First-principles data

* SrPdAl3 [I4mm]: r2SCAN density of states at the Fermi level 0.40 per eV per atom
* AuAgBa4I2 [P2/m, No. 10]: r2SCAN+rVV10 density of states at the Fermi level 0.22 per eV per atom
* Bi3Pd12Sc [P4/mmm, No. 123]: r2SCAN density of states at the Fermi level 0.55 per eV per atom
* ScIr2Ga7 [I4/mmm]: r2SCAN density of states at the Fermi level 0.44 per eV per atom
* Ir3Sr2Sb4 [Fmmm, No. 69]: r2SCAN density of states at the Fermi level 0.55 per eV per atom
* Ru2HoGe2 [I4/mmm, No. 139]: r2SCAN density of states at the Fermi level 0.43 per eV per atom
* PdNiSc4 [F-43m, No. 216]: r2SCAN density of states at the Fermi level 1.26 per eV per atom
* GaNi9Sb2 [P4/mmm, No. 123]: r2SCAN density of states at the Fermi level 0.38 per eV per atom
* Ti3RuO8 [Immm]: r2SCAN density of states at the Fermi level 0.049 per eV per atom
* ZnNi4Y [F-43m, No. 216]: r2SCAN density of states at the Fermi level 0.62 per eV per atom
* CuMg11La [C2/m, No. 12]: r2SCAN density of states at the Fermi level 0.38 per eV per atom
* YbIr3B2 [P6/mmm]: r2SCAN density of states at the Fermi level 0.76 per eV per atom
* AlGaSc [P63/mmc, No. 194]: r2SCAN density of states at the Fermi level 0.37 per eV per atom
* GaZr [Cmcm, No. 63]: r2SCAN density of states at the Fermi level 0.54 per eV per atom
* PtNi2Ti [Cmcm, No. 63]: r2SCAN density of states at the Fermi level 0.23 per eV per atom
* LaMn4Am3O12 [Pm]: r2SCAN+U density of states at the Fermi level 0.053 per eV per atom
* Pd5MgAs [P4/mmm, No. 123]: r2SCAN density of states at the Fermi level 0.26 per eV per atom
* Rh12Y2Si7 [P-3, No. 147]: r2SCAN density of states at the Fermi level 0.30 per eV per atom
* TaZr3N2 [Cmcm, No. 63]: r2SCAN density of states at the Fermi level 0.37 per eV per atom
* AuNi4Se8 [F-43m, No. 216]: r2SCAN density of states at the Fermi level 0.63 per eV per atom
* Sc4AsTe3 [Cmmm, No. 65]: r2SCAN density of states at the Fermi level 0.54 per eV per atom
* ZnZrSb2 [P4/mmm, No. 123]: r2SCAN density of states at the Fermi level 0.33 per eV per atom
* AlCu2Y2 [P4/mbm, No. 127]: r2SCAN density of states at the Fermi level 0.74 per eV per atom
* PtPd4 [I4/m, No. 87]: r2SCAN density of states at the Fermi level 1.29 per eV per atom